DFT results

## substitutional platinum on an tungsten site in a-WSi2, mean over sites
PBEsol on r2SCAN geometries results
remark: not checked against measurements; a learned potential made the glass; sites were chosen for an easy hop of the host's atom
binding energy to a neighboring W vacancy (positive = attractive): 0.42 eV
migration barrier into a neighboring W vacancy: 1.46 eV
Ea(vacancy hop) − Ea(W self-hop), from barrier difference minus vacancy binding: -1.31 eV

## Bi on W's site in amorphous W50Si20N30, mean over sites
PBEsol on r2SCAN geometries results
remark: not checked against measurements; a learned potential made the glass; some hops differ from the host atom's; only 1 site gave a value; sites were chosen for an easy hop of the host's atom
binding energy to a neighboring W vacancy (positive = attractive): 1.85 eV

## substitutional silicon on an tungsten site in a-W64B20N16, mean over sites
DFT-r2SCAN results
remark: not checked against measurements; a learned potential made the glass; some hops differ from the host atom's; sites were chosen for an easy hop of the host's atom
binding energy to a neighboring W vacancy (positive = attractive): -0.14 eV
Ea(vacancy hop) − Ea(W self-hop), from barrier difference minus vacancy binding: -0.45 eV

## substitutional beryllium on an tungsten site in a-Ta40W35Si25, mean over sites
RPBE on r2SCAN geometries results
remark: not checked against measurements; a learned potential made the glass; only 1 site gave a value; sites were chosen for an easy hop of the host's atom
binding energy to a neighboring W vacancy (positive = attractive): 0.34 eV
migration barrier into a neighboring W vacancy: 1.96 eV
Ea(vacancy hop) − Ea(W self-hop), from barrier difference minus vacancy binding: -0.97 eV

## substitutional germanium on an tungsten site in a-W39Si23N38, mean over sites
RPBE on r2SCAN geometries results
remark: not checked against measurements; a learned potential made the glass; some hops don't start from their lowest state; some hops differ from the host atom's; sites were chosen for an easy hop of the host's atom
binding energy to a neighboring W vacancy (positive = attractive): 0.20 eV

## substitutional tantalum on an tungsten site in a-W50Si20N30, mean over sites
DFT-r2SCAN results
remark: not checked against measurements; a learned potential made the glass; some hops don't start from their lowest state; sites were chosen for an easy hop of the host's atom
binding energy to a neighboring W vacancy (positive = attractive): 0.11 eV
migration barrier into a neighboring W vacancy: 1.07 eV
Ea(vacancy hop) − Ea(W self-hop), from barrier difference minus vacancy binding: -0.26 eV

## substitutional zinc on an tungsten site in a-W2C, mean over sites
PBEsol on r2SCAN geometries results
remark: not checked against measurements; a learned potential made the glass; only 1 site gave a value; sites were chosen for an easy hop of the host's atom
binding energy to a neighboring W vacancy (positive = attractive): -1.13 eV
migration barrier into a neighboring W vacancy: 0.52 eV
Ea(vacancy hop) − Ea(W self-hop), from barrier difference minus vacancy binding: 0.70 eV

## substitutional beryllium on an tungsten site in a-W4N, mean over sites
PBEsol on r2SCAN geometries results
remark: not checked against measurements; a learned potential made the glass; sites were chosen for an easy hop of the host's atom
binding energy to a neighboring W vacancy (positive = attractive): -0.23 eV
migration barrier into a neighboring W vacancy: 0.40 eV
Ea(vacancy hop) − Ea(W self-hop), from barrier difference minus vacancy binding: -0.04 eV